Computed values

Compound, Case, Theory, Result
third transition state in the aqueous cleavage of the Ge-O bond of GeF3-OSiH3 (a cluster model of SiGe's oxide) by HF2⁻, "3 further explicit waters, etchant at 1 mol/L, associative path; at this point: H transfer", B3LYP-D4/C-PCM, Ge-O bond distance (bond to the leaving group) 1.940 Å; absolute value of the imaginary frequency 396 cm⁻¹
first transition state in the aqueous cleavage of the Ge-O bond of Ge(OH)3-OGe(OH)3 (a cluster model of GeO2) by NH2OH (by its O), "3 further explicit waters, etchant at 1 mol/L, associative path; at this point: Ge-O forms", B3LYP-D4/C-PCM, Ge-O bond distance (bond to the leaving group) 1.762 Å; absolute value of the imaginary frequency 114 cm⁻¹; bond-forming Ge–O distance 2.814 Å; entering group–reaction centre–leaving group angle 82 °
second intermediate in the aqueous cleavage of the Ge-O bond of GeF3-OGe(OH)3 (a cluster model of GeO2) by F⁻, "3 further explicit waters, etchant at 1 mol/L, associative path; at this point: adduct", B3LYP-D4/C-PCM, Ge-O bond distance (bond to the leaving group) 1.829 Å
third transition state in the aqueous cleavage of the Ge-O bond of GeCl(OH)2-OGeH3 (a cluster model of GeO2) by acid hydrolysis with H3O⁺, "3 further explicit waters, etchant at 1 mol/L, associative path; at this point: Ge-O breaks", B3LYP-D4/C-PCM, Ge-O bond distance (bond to the leaving group) 2.425 Å; absolute value of the imaginary frequency 78 cm⁻¹
the third transition state in the aqueous cleavage of the Ge-O bond of Ge(OH)2F-OSiH3 (a cluster model of SiGe's oxide) by H2O2 (keeping its O-O bond), "3 further explicit waters, etchant at 1 mol/L, associative path; at this point: Ge-O breaks", B3LYP-D4/C-PCM, Ge-O bond distance (bond to the leaving group) 2.818 Å; absolute value of the imaginary frequency 58 cm⁻¹
second transition state of Ge-O bond rupture in the wet etching of GeO2 by aqueous HF2⁻ (cluster model Ge(OH)F2-OGe(OH)3), "3 further explicit waters, etchant at 1 mol/L, associative path; at this point: Ge-F forms and H transfer", B3LYP-D4/C-PCM, Ge-O bond distance (bond to the leaving group) 1.804 Å; absolute value of the imaginary frequency 109 cm⁻¹; bond-forming Ge–F distance 2.622 Å; entering group–reaction centre–leaving group angle 76 °
first intermediate in the aqueous cleavage of the Ge-O bond of Ge(OH)3-OGe(OH)3 (a cluster model of GeO2) by acetic acid, "3 further explicit waters, etchant at 1 mol/L, associative path; at this point: adduct", B3LYP-D4/C-PCM, Ge-O bond distance (bond to the leaving group) 1.796 Å
fourth transition state in the aqueous cleavage of the Ge-O bond of GeF3-OGe(OH)3 (a cluster model of GeO2) by H3PO4, "3 further explicit waters, etchant at 1 mol/L, associative path; at this point: Ge-O breaks", B3LYP-D4/C-PCM, Ge-O bond distance (bond to the leaving group) 2.557 Å; absolute value of the imaginary frequency 46 cm⁻¹
third transition state in the aqueous cleavage of the Ge-O bond of GeCl2(OH)-OGeH3 (a cluster model of GeO2) by F⁻, "3 further explicit waters, etchant at 1 mol/L, associative path; at this point: 3 H transfers", B3LYP-D4/C-PCM, Ge-O bond distance (bond to the leaving group) 1.863 Å; absolute value of the imaginary frequency 652 cm⁻¹
second transition state in the aqueous cleavage of the Ge-O bond of Ge(OH)3-OGeH3 (a cluster model of GeO2) by H2O2 (keeping its O-O bond), "3 further explicit waters, etchant at 1 mol/L, associative path; at this point: H transfer", B3LYP-D4/C-PCM, Ge-O bond distance (bond to the leaving group) 1.796 Å; absolute value of the imaginary frequency 457 cm⁻¹
intermediate in the aqueous cleavage of the Ge-O bond of GeH2(SiH3)-OH (a cluster model of SiGe) by H2O2 (keeping its O-O bond), "3 further explicit waters, etchant at 1 mol/L, associative path; at this point: adduct", B3LYP-D4/C-PCM, Ge-O bond distance (bond to the leaving group) 2.006 Å
the second transition state in the aqueous cleavage of the Ge-O bond of Ge(OH)2F-OSiH3 (a cluster model of SiGe's oxide) by H3PO4, "3 further explicit waters, etchant at 1 mol/L, associative path; at this point: H transfer", B3LYP-D4/C-PCM, Ge-O bond distance (bond to the leaving group) 1.943 Å; absolute value of the imaginary frequency 553 cm⁻¹
fourth transition state in the aqueous cleavage of the Ge-O bond of GeF3-OGe(OH)3 (a cluster model of GeO2) by HCl, "3 further explicit waters, etchant at 1 mol/L, its parts already together, associative path; at this point: H transfer", B3LYP-D4/C-PCM, Ge-O bond distance (bond to the leaving group) 2.045 Å; absolute value of the imaginary frequency 504 cm⁻¹